First-principles data

formula & space group & case & method & remark & result \\
\hline
HfZrTi2Te8 & P2/m & ε_[100] = -1.5%, uniaxial & GAM & - & density of states within about 0.4 eV of the Fermi level 0.461 states/eV per atom \\
C6H8As8S8 & C2/m & under 3 GPa pressure & HSE06+D3(BJ) & doubtful: the cells may differ in a second way, such as a distortion that only some of them made, so their differences needn't come from the stated change & density of states within about 0.4 eV of the Fermi level 0.227 states/eV per atom \\
Mo2C & Pbcn & +0.5% biaxial strain in the (100) plane & HISS & - & density of states within about 0.4 eV of the Fermi level 0.394 states/eV per atom; energy relative to the unstrained cell 1.009 meV/atom; mean in-plane stress, positive in tension 2.703 GPa \\
NbMo3Se6Te2 & P3m1 & at 4 GPa & LDA & - & density of states within about 0.4 eV of the Fermi level 0.297 states/eV per atom \\
Co4RhNiAl6 & Imm2 & -1% uniaxial strain along [001] & PBEsol & - & density of states within about 0.4 eV of the Fermi level 0.515 states/eV per atom; spin polarisation near the Fermi level 7.02 %; largest spin moment on one atom 0.227 μB; energy relative to the unstrained cell 0.802 meV/atom; uniaxial stress, positive in tension -2.281 GPa \\
HfTi2VO8 & C222 & under biaxial strain of +0.8% in the (100) plane & LDA & - & density of states within about 0.4 eV of the Fermi level 0.332 states/eV per atom; spin polarisation near the Fermi level 85.19 %; largest spin moment on one atom 0.863 μB \\
ordered TaSe0.25S2.75 & Pm & - & rev-vdW-DF2 & - & density of states within about 0.4 eV of the Fermi level 0.178 states/eV per atom \\
ZrSnPt3Se10 & P3m1 & under biaxial strain of +0.8% in the (0001) plane & HSE06+D3(BJ) & - & density of states within about 0.4 eV of the Fermi level 0.098 states/eV per atom; energy relative to the unstrained cell 1.586 meV/atom; mean in-plane stress, positive in tension 1.487 GPa \\
HfAlNbN3 & P-3m1 & P-3m1 ordering, 33% unlike pairs & TASK & - & density of states within about 0.4 eV of the Fermi level 0.235 states/eV per atom \\
TiReS4 & P-3m1 & under 4 GPa pressure & r2SCAN & - & density of states within about 0.4 eV of the Fermi level 0.492 states/eV per atom; spin polarisation near the Fermi level 31.11 %; largest spin moment on one atom 0.552 μB \\
AgNi3Cu2 & P-3m1 & at the lattice parameters of CoNi3Cu2 & r2SCAN+rVV10 & - & density of states within about 0.4 eV of the Fermi level 0.832 states/eV per atom; spin polarisation near the Fermi level -50.84 %; largest spin moment on one atom 0.418 μB \\
TaWNi12Ga2 & I4/mmm & - & WC & - & density of states within about 0.4 eV of the Fermi level 0.559 states/eV per atom \\
FeCoMn & Pnma & ε_[010] = -1%, uniaxial & HSE12s & - & density of states within about 0.4 eV of the Fermi level 0.587 states/eV per atom; energy relative to the unstrained cell 0.937 meV/atom; uniaxial stress, positive in tension -2.997 GPa \\
Nb3GeO6 & P6322 & +1.6% biaxial strain in the (0001) plane, other dimensions held & LDA & - & density of states within about 0.4 eV of the Fermi level 0.427 states/eV per atom \\
Co2Si3Ge & Pn-3m & - & LDA & - & density of states within about 0.4 eV of the Fermi level 0.358 states/eV per atom \\
MnPd5As & P4/mmm & 120° spiral spin structure & rev-vdW-DF2 & - & density of states within about 0.4 eV of the Fermi level 0.439 states/eV per atom; largest spin moment on one atom 3.972 μB \\
HfSnPt2S8 & P2/m & under biaxial strain of -2% in the (001) plane & rVV10 & - & density of states within about 0.4 eV of the Fermi level 0.225 states/eV per atom; energy relative to the unstrained cell 8.881 meV/atom; mean in-plane stress, positive in tension -3.346 GPa \\
TaNiSi & Pnma & - & r2SCAN & - & density of states within about 0.4 eV of the Fermi level 0.539 states/eV per atom \\
SrRh2SiGe & Cm & - & HSE06 & - & density of states within about 0.4 eV of the Fermi level 0.235 states/eV per atom \\
NbMoCu2Al4 & C222 & - & r2SCAN+SOC & - & density of states within about 0.4 eV of the Fermi level 0.573 states/eV per atom; energy relative to the P-4m2 order -3.295 meV/atom \\
TaW3SSe7 & P3m1 & uniaxial strain ∥ [11-20]: -1.5%, transverse dimensions constant & rev-vdW-DF2 & - & density of states within about 0.4 eV of the Fermi level 0.229 states/eV per atom; energy relative to the unstrained cell 3.074 meV/atom; uniaxial stress, positive in tension -2.923 GPa \\
Hf5In11 & P4mm & - & mBEEF & - & density of states within about 0.4 eV of the Fermi level 0.389 states/eV per atom \\
WMo2TaSe8 & P3m1 & - & vdW-DF2 & - & density of states within about 0.4 eV of the Fermi level 0.249 states/eV per atom \\
Ni3PdTe8 & C2/m & - & HSE06 & - & density of states within about 0.4 eV of the Fermi level 0.390 states/eV per atom \\
NbW3Se5Te3 & P3m1 & ε_[0001] = -1.5%, uniaxial & LDA & - & density of states within about 0.4 eV of the Fermi level 0.263 states/eV per atom \\
Co2N & Pbcn & - & HSE06 & - & density of states within about 0.4 eV of the Fermi level 0.464 states/eV per atom \\
La2Cu2O5 & Pbam & -1.6% biaxial strain in the (100) plane & r2SCAN+SOC & - & density of states within about 0.4 eV of the Fermi level 0.241 states/eV per atom \\
ZrNbGaC & P3m1 & P3m1 ordering, 33% unlike pairs & HSE06 & - & density of states within about 0.4 eV of the Fermi level 0.267 states/eV per atom \\
Ru3CuZn4 & Cmcm & - & LDA & - & density of states within about 0.4 eV of the Fermi level 0.989 states/eV per atom \\
NaHg & Pm-3m & at 4 GPa & r2SCAN & - & density of states within about 0.4 eV of the Fermi level 0.366 states/eV per atom; enthalpy relative to the Pmma structure 10.27 meV/atom \\
Ba3Al2GeSi & C2/c & - & AM05 & - & density of states within about 0.4 eV of the Fermi level 0.519 states/eV per atom \\
MnIr4CuAl2 & P4/mmm & - & PBEsol & - & density of states within about 0.4 eV of the Fermi level 0.609 states/eV per atom; largest spin moment on one atom 2.997 μB \\